DFT results

1. TiPt7Ge2 (space group I4/mmm): r²SCAN calculated band gap with SOC 0.00 eV
2. CaBiO2I (space group Cmcm): r2SCAN shifted to the HSE06 gap zero-frequency electronic refractive index 2.19, optical dielectric constant 4.79, refractive index at 589 nm 2.27, optical birefringence (λ → ∞) 0.095, 589 nm birefringence 0.107, Abbe coefficient 20
3. hexagonal La₁₀Bi₃Sb₃ (space group P-62m): r2SCAN+rVV10 closest La–La contact distance 3.25 Å, La–Sb nearest-neighbor distance 3.25 Å, La–Bi nearest-neighbor distance 3.26 Å
4. orthorhombic Sr₂Al₃Si (space group Pmm2): r²SCAN Sr 4d projected DOS at the Fermi level (states/eV per Sr atom) 0.43, Al 3p projected DOS at the Fermi level (states/eV per Al atom) 0.25, Si 3p projected DOS at the Fermi level (states/eV per Si atom) 0.14